compound, symmetry, theory, result
monoclinic Am1 Mo1 O5, P2₁/c, r2SCAN meta-GGA, magnitude of m_s(Am) with SOC 4.37 Bohr magnetons; spin contribution to the total magnetic moment with SOC 4.84 μB per formula unit
monoclinic Pt7 Ti3, C2/m, r2SCAN meta-GGA, ε_1 at 633 nm 16; ε″(633 nm) 33
orthorhombic Ag1 Ca1 Ga1, Imm2, r2SCAN meta-GGA, density of states at the Fermi level 0.41 per eV per atom
K2CuP2O7, Pnma, r2SCAN meta-GGA, bulk modulus divided by modulus of rigidity 1.95; speed of sound (longitudinal) 4.58 km/s; transverse acoustic velocity 2.53 km/s; average acoustic velocity 2.81 km/s; Debye temperature T_D 341 K; minimum phonon thermal conductivity 0.89 W/mK
triclinic C₃H₁₉NNa₂O₁₂P₂, P1̄, HSE06 hybrid DFT, calculated band gap 6.24 eV
monoclinic Cs1 Te3 Ti1 Tl1, C2/c, r2SCAN+rVV10, mean Bader atomic volume of cesium 40.3 Å^3; mean Bader atomic volume of thallium 34.6 Å^3; mean Bader atomic volume of titanium 12.1 Å^3; mean Bader atomic volume of tellurium 46.7 Å^3
rhombohedral Ca3 Na1 O6 Ru1, R3̄c, r2SCAN meta-GGA, electron occupation of the 4d subshell per ruthenium atom 5.6; centre of gravity of the occupied Ru 4d states with respect to the top of the valence band -4.12 eV; electron occupation of the 2p subshell per oxygen atom 5.2; centre of gravity of the occupied O 2p states with respect to the top of the valence band -2.36 eV
Ba8IrAg2, C2/m, r2SCAN+rVV10, magnetic polarization J 0.018 T; P(E_F) 1 %
AlPSe, P21/m, r2SCAN+rVV10, elastic stiffness constant C11 22.6 GPa; elastic stiffness constant C12 3.2 GPa; elastic stiffness constant C13 6.6 GPa; elastic stiffness constant C22 112 GPa; elastic stiffness constant C23 16.0 GPa; elastic stiffness constant C33 56.9 GPa
MnNi2Pd8, C2/m, r2SCAN meta-GGA, "free-carrier plasma frequency 4.37 eV; rms band velocity at the Fermi level 3.65 ×10⁵ m/s; product of resistivity and mean free path 14.0 ×10⁻¹⁶ Ω m²; ω_p,min 4.14 eV; highest plasma frequency ω_p in any direction 4.70 eV; ρ_0λ along the best axis 13.4 ×10⁻¹⁶ Ω m²"
monoclinic Cl8 Pb2 Rb1 Y1, P2/m, r2SCAN+rVV10, electron effective mass m* 0.81 mₑ
orthorhombic Ag1 Zn4, Immm, r2SCAN meta-GGA, shear modulus 23.3 GPa; Young's modulus (Y) 64.5 GPa; Poisson's coefficient ν 0.39; crystallographic density D_x 8.28 g/cm^3; bulk modulus −V(∂P/∂V) 91.6 GPa; A_U 8.3
orthorhombic Hf1 Sc1 Ti1, Cmcm, r2SCAN meta-GGA, net spin moment 0.00 μ_B/atom
tetragonal Hf3 Mn1 Ru2, P4/mmm, r2SCAN meta-GGA, elastic stiffness constant C11 328 GPa; elastic stiffness constant C12 82.9 GPa; elastic stiffness constant C13 80.2 GPa; elastic stiffness constant C33 289 GPa; elastic stiffness constant C44 82.4 GPa; elastic stiffness constant C66 82.3 GPa
rhombohedral Bi1 C2 Sc4, R3̄m, r2SCAN meta-GGA, mean Bader atomic volume of scandium 14.4 Å^3; mean Bader atomic volume of carbon 19.3 Å^3; mean Bader atomic volume of bismuth 33.6 Å^3
tetragonal Mg6 Pd1 Rh1, I4/mmm, r2SCAN meta-GGA, "CIELAB lightness 83; a* value 1; CIELAB b* (+ yellow, − blue) -5; chroma (C*_ab) 5"
rhombohedral La3 Np1 O8 Rb3, R3̄m, r2SCAN meta-GGA, shortest Np–O distance 2.27 Å; shortest La–O distance 2.43 Å; shortest Rb–O distance 3.00 Å
tetragonal Au2 Ho1, I4/mmm, r2SCAN meta-GGA, mean Bader atomic volume of holmium 14.8 Å^3; mean Bader atomic volume of gold 23.3 Å^3
Yb2Cu(SO4)2(TeO3)2, P-1, r2SCAN+U, EFG V_zz (Cu) -18.5 ×10²¹ V/m²; EFG asymmetry parameter η at the Cu site 0.12; Cu quadrupolar coupling constant C_Q (absolute value) 98.2 MHz; highest nuclear quadrupole resonance frequency of copper 49.2 MHz; EFG V_zz (Te) -49.3 ×10²¹ V/m²; EFG asymmetry parameter η at the Te site 0.13
triclinic C₁₆H₁₀Br₂O₃, P1̄, HSE06 hybrid DFT, calculated band gap 3.40 eV
monoclinic B8 O1, Pm, r2SCAN meta-GGA, electron effective mass m* 0.78 mₑ
HBr phase III, -, r2SCAN+rVV10, calculated minimum vertical gap between the valence and conduction bands 5.15 eV
DyAu3Al7, R-3c, r2SCAN meta-GGA, imaginary part of the dielectric constant due to interband transitions at 3 eV 22; imaginary part of the dielectric constant due to interband transitions at 5 eV 7.0
tetragonal Ge2 Ru1 Ti2, P4/mbm, r2SCAN meta-GGA, density of states at the Fermi level 0.45 per eV per atom